Computed values

LDA gives BiCuCa (#216) a N(E) within ~0.4 eV of EF of 0.094 states/eV per atom. LDA predicts that NbHfS2Te2 (#156) has an atomic volume of 23 Å3/atom.